According to r2SCAN, V7Ru5 (space group Cmmm, orthorhombic) has a cell length a of 4.210 Å, a cell length b of 12.64 Å, a lattice parameter c of 5.964 Å, a calculated density of 9.017 g/cm3, an average distance from each atom to its closest neighbor of 2.550 Å and a shortest interatomic contact of 2.521 Å.

At the r2SCAN level, Ru_Fe in LiNbFeSn (space group F-43m, cubic) (substitution level 1/8) shows a cell length a of 6.144 Å, a mean dopant-site bond length (CN = 8) of 2.711 Å and a relative change in volume per atom of 1.247 %.